Task: estimate the vdW-DF3-opt2 result for TaNi2As2 [P-3m1].
Answer: density of electronic states g(E) within roughly 0.2 eV on either side of the Fermi level 0.453 states/eV per atom

Q: What does WC give for LaSc [P-3m1]?
A: The calculated band gap E_g is 0.0 eV.